Computed values

Compound & Symmetry & Theory & Result \\
\hline
Sr2Ca2Ga3 & C2/m & r2SCAN & size of the Ca NMR quadrupolar coupling C_Q 0.981 MHz; Ca NQR frequency ν_NQR (highest line) 0.210 MHz \\
AsCaMgPSr & Cmc2_1 & r2SCAN+rVV10 & size of the Ca NMR quadrupolar coupling C_Q 1.91 MHz; Ca NQR frequency ν_NQR (highest line) 0.405 MHz; electric field gradient V_zz at Mg 0.95 ×10²¹ V/m²; asymmetry parameter of the electric field gradient at Mg 0.49; size of the Mg NMR quadrupolar coupling C_Q 4.57 MHz; Mg NQR frequency ν_NQR (highest line) 1.31 MHz \\
CuF6HgNi & P4_2nm & r2SCAN+U & size of the Ni NMR quadrupolar coupling C_Q 18.3 MHz; Ni NQR frequency ν_NQR (highest line) 9.16 MHz \\
Ga2SY4 & C2/m & r2SCAN & size of the S NMR quadrupolar coupling C_Q 2.11 MHz; S NQR frequency ν_NQR (highest line) 1.20 MHz \\